Computed values

## the gas-phase dissociation AlF2Br → AlF2 + Br
B2GP-PLYP-D3(BJ)//ωB97X-D3(BJ) results
remark: not checked against measurements
bond cleavage energy at 0 K: 4.22 eV

## gas-phase dissociation GeCl4(NMe3) → GeCl3(NMe3) + Cl
r²SCAN-D4//ωB97X-D3(BJ) results
remark: not checked against measurements
bond cleavage energy at 0 K: 3.11 eV

## gas-phase dissociation P(vinyl)3 → P(vinyl)2 + C2H3
PBE0-D3(BJ)//ωB97X-D3(BJ) results
remark: not checked against measurements
bond cleavage energy at 0 K: 3.01 eV

## removal of H₂O from gaseous BH₂(OH₂) to leave BH₂
PBE0-D3(BJ)//ωB97X-D3(BJ) results
remark: not checked against measurements; the neutral has a lower form
bond cleavage energy at 0 K: 0.66 eV

## removal of one hydrogen atom from an isolated RuHCl molecule to leave RuCl
r²SCAN-D4//ωB97X-D3(BJ) results
remark: not checked against measurements; a ground state's spin is unsure
bond cleavage energy at 0 K: 2.57 eV

## gas-phase dissociation ZnEt(OiPr) → ZnEt + OiPr
B2GP-PLYP-D3(BJ)//ωB97X-D3(BJ) results
remark: not checked against measurements
bond cleavage energy at 0 K: 3.80 eV

## gas-phase dissociation ZrCpF3 → ZrF3 + Cp
PBE0-D3(BJ)//ωB97X-D3(BJ) results
remark: not checked against measurements
bond cleavage energy at 0 K: 4.09 eV

## removal of CF₃ from gaseous Sb(CF₃)₃ to leave Sb(CF₃)₂
r²SCAN-D4//ωB97X-D3(BJ) results
remark: not checked against measurements
bond cleavage energy at 0 K: 2.17 eV

## removal of one chlorine atom from an isolated MoO₂Cl(NH₂) molecule to leave MoO₂(NH₂)
CCSD(T)//ωB97X-D3(BJ) results
remark: not checked against measurements; some of this molecule's thresholds have a large triples correction
bond cleavage energy at 0 K: 4.27 eV

## gas-phase dissociation AlH3(NCMe) → AlH2(NCMe) + H, NCMe: acetonitrile
CCSD(T)//ωB97X-D3(BJ) results
remark: not checked against measurements
bond cleavage energy at 0 K: 3.48 eV

## the gas-phase dissociation TaCl(OMe) → TaCl + OCH3
CCSD(T)//ωB97X-D3(BJ) results
remark: not checked against measurements; a ground state's spin is unsure
bond cleavage energy at 0 K: 5.45 eV

## gas-phase dissociation PhCOOH → Ph + HOCO, parent molecule: benzoic acid
ωB97M-V//ωB97X-D3(BJ) results
remark: not checked against measurements
bond cleavage energy at 0 K: 4.67 eV

## gas-phase dissociation Al(C5Me5) → Al + C5Me5
ωB97M-V//ωB97X-D3(BJ) results
remark: not checked against measurements
bond cleavage energy at 0 K: 3.89 eV

## the gas-phase dissociation MeNHNH2 → CH3NNH2 + H, parent molecule: methylhydrazine
B2GP-PLYP-D3(BJ)//ωB97X-D3(BJ) results
remark: not checked against measurements
bond cleavage energy at 0 K: 3.22 eV

## gas-phase dissociation SiMe3(nPr) → SiMe3 + nPr
B2GP-PLYP-D3(BJ)//ωB97X-D3(BJ) results
remark: not checked against measurements
bond cleavage energy at 0 K: 3.72 eV

## gas-phase dissociation AsCl2(NEtMe) → AsCl2 + NEtMe
CCSD(T)//ωB97X-D3(BJ) results
remark: not checked against measurements
bond cleavage energy at 0 K: 2.64 eV

## removal of NH₃ from gaseous AlCl₂(NH₃) to leave AlCl₂
PBE0-D3(BJ)//ωB97X-D3(BJ) results
remark: not checked against measurements
bond cleavage energy at 0 K: 1.19 eV

## the gas-phase dissociation MoMe3 → MoMe2 + CH3
r²SCAN-D4//ωB97X-D3(BJ) results
remark: not checked against measurements
bond cleavage energy at 0 K: 2.38 eV

## removal of one oxygen atom from an isolated CrOBr molecule to leave CrBr
ωB97M-V//ωB97X-D3(BJ) results
remark: not checked against measurements; unsure, as CCSD(T) disagrees
bond cleavage energy at 0 K: 4.58 eV

## gas-phase dissociation Si(OMe)3 → Si(OMe)2 + OCH3
PBE0-D3(BJ)//ωB97X-D3(BJ) results
remark: not checked against measurements
bond cleavage energy at 0 K: 2.76 eV

## removal of PH₃ from gaseous TaF₅(PH₃) to leave TaF₅
PBE0-D3(BJ)//ωB97X-D3(BJ) results
remark: not checked against measurements
bond cleavage energy at 0 K: 0.58 eV

## the gas-phase dissociation Ga(CH2SiMe3)Cl2 → Ga(CH2SiMe3)Cl + Cl
PBE0-D3(BJ)//ωB97X-D3(BJ) results
remark: not checked against measurements
bond cleavage energy at 0 K: 4.31 eV

## gas-phase dissociation Mo(NtBu)(OH)2 → Mo(OH)2 + NtBu
ωB97M-V//ωB97X-D3(BJ) results
remark: not checked against measurements; a ground state's spin is unsure
bond cleavage energy at 0 K: 4.74 eV

## gas-phase dissociation Mg(NHMe)2 → Mg(NHMe) + NHMe
PBE0-D3(BJ)//ωB97X-D3(BJ) results
remark: not checked against measurements
bond cleavage energy at 0 K: 2.94 eV

## removal of one oxygen atom from an isolated PdOCl molecule to leave PdCl
CCSD(T)//ωB97X-D3(BJ) results
remark: not checked against measurements
bond cleavage energy at 0 K: 2.57 eV

## gas-phase dissociation AcOMe → CH3C(O)OCH2 + H, parent molecule: methyl acetate
CCSD(T)//ωB97X-D3(BJ) results
remark: not checked against measurements; a structure keeps a stray imaginary mode
bond cleavage energy at 0 K: 4.21 eV

## gas-phase dissociation ZnCl(OPh) → ZnCl + OPh
PBE0-D3(BJ)//ωB97X-D3(BJ) results
remark: not checked against measurements
bond cleavage energy at 0 K: 2.74 eV

## removal of SH from gaseous V(SH)₃ to leave V(SH)₂
PBE0-D3(BJ)//ωB97X-D3(BJ) results
remark: not checked against measurements
bond cleavage energy at 0 K: 2.90 eV

## gas-phase dissociation CHF=CH → CHF + CH, parent molecule: 2-fluorovinyl radical
r²SCAN-D4//ωB97X-D3(BJ) results
remark: not checked against measurements
bond cleavage energy at 0 K: 6.77 eV

## gas-phase dissociation Si(OH)(OEt)3 → Si(OH)(OEt)2 + OEt
r²SCAN-D4//ωB97X-D3(BJ) results
remark: not checked against measurements; a structure keeps a stray imaginary mode
bond cleavage energy at 0 K: 4.94 eV

## removal of one chlorine atom from an isolated Nb(SiH₃)Cl₄ molecule to leave Nb(SiH₃)Cl₃
PBE0-D3(BJ)//ωB97X-D3(BJ) results
remark: not checked against measurements
bond cleavage energy at 0 K: 3.34 eV

## removal of one fluorine atom from an isolated HfF₄(C₂H₄) molecule to leave HfF₃(C₂H₄)
ωB97M-V//ωB97X-D3(BJ) results
remark: not checked against measurements
bond cleavage energy at 0 K: 6.12 eV